Simulation summary

crystal; case; functional; remark; magnetic moment of the arsenic atom [Bohr magnetons]; spin moment on the atoms adjacent to As [Bohr magnetons]
Te-site-doped 2H-MoTe2 (P63/mmc) with an atomic ratio As/(Te + As) of 1% (2.6×10²⁰ cm⁻³); layered bulk crystal, periodic neutral dopants, pristine r2SCAN+rVV10 cell, no SOC; r2SCAN on r2SCAN+rVV10 geometries; not checked against measurements; 0.01; 0.04